- Sc$_{3}$Rh$_{2}$Pt (P4/mmm): DFT (r2SCAN) average volume per atom 16.9 Å3/atom
- MgHgS$_{2}$ (R-3m), (0001) plane strained biaxially by +1%, remaining dimensions unchanged: DFT (r2SCAN) energy relative to the unstrained structure 1.265 meV/atom, mean biaxial stress (tension positive) 0.820 GPa
- Li2ClI (I-42d), +3% biaxial strain in the (001) plane, other dimensions held: GW (G₀W₀@r²SCAN) computed electronic band gap 6.85 eV
- Zr$_{3}$TiV$_{2}$C$_{6}$ (P3m1): DFT (r2SCAN) formation energy per atom -0.79 eV per atom
- Zn$_{5}$S$_{2}$Se$_{3}$ (I-4m2): DFT (r2SCAN) a-axis lattice constant 3.930 Å, unit cell dimension c 27.75 Å, density 4.867 g cm⁻³, nearest-neighbor distance averaged over all atoms 2.389 Å
- Sc$_{4}$Ti$_{2}$MgZnN$_{2}$ (I4/mmm): DFT (r2SCAN) a-axis lattice constant 6.251 Å, unit cell dimension c 8.360 Å, density 3.998 g cm⁻³, nearest-neighbor distance averaged over all atoms 2.328 Å
- molybdenum diarsenide (P6$_{3}$/mmc): HSE12s (remark: without LO-TO splitting) highest-frequency Γ mode without LO–TO splitting 393 1/cm
- Ba2AgSi (R3m): PET-OMAD-S (machine-learned potential) average volume per atom 39.5 Å3/atom
- In$_{3}$GaAl$_{2}$N$_{6}$ (P3m1): DFT-PBEsol (remark: without LO-TO splitting) highest-frequency Γ mode without LO–TO splitting 779 1/cm
- LiZrCu$_{4}$ (F-43m): hybrid DFT (HSE06) (remark: without LO-TO splitting) highest-frequency Γ mode without LO–TO splitting 354 1/cm
- NiAl (P213): MS1 computed electronic band gap 0.00 eV [measured: NiAl (CsCl structure, Pm-3m): band gap 0 eV (metallic, no gap)]
- BiSbSe$_{3}$ (Pmn2$_{1}$): r²SCAN+D3(BJ) computed electronic band gap 0.99 eV
- Fr$_{2}$Li$_{3}$I$_{4}$Br (C2/m): DFT (r2SCAN) density 4.532 g cm⁻³, nearest-neighbor distance averaged over all atoms 2.922 Å, a-axis lattice constant 16.85 Å, cell length b 4.705 Å, unit cell dimension c 10.77 Å, angle between the a and c axes of the conventional cell 115.2 degrees
- Cd$_{4}$MgS$_{5}$ (I-4m2): DFT-PBEsol effective mass of electrons 0.15 m₀
- V$_{2}$PtS$_{4}$Se$_{2}$ (C2/m): r²SCAN+D3(BJ) mean V-site bond distance (CN = 6) 2.404 Å
- Bi$_{2}$Se$_{5}$ (Fdd2): DFT-PBEsol average volume per atom 34.2 Å3/atom